Simulation summary

Q: What does rev-vdW-DF2 give for solid B3S3Br3 (SMILES BrB1SB(Br)SB(Br)S1) (molecular crystal, space group P21/c, 4 formula units per primitive cell)?
A: The mean B-Br bond length is 1.931 Å, the mean B-S bond length is 1.805 Å, the shortest intermolecular S-B contact is 3.60 Å, the shortest intermolecular Br-B contact is 3.63 Å and the shortest intermolecular Br-S contact is 3.70 Å.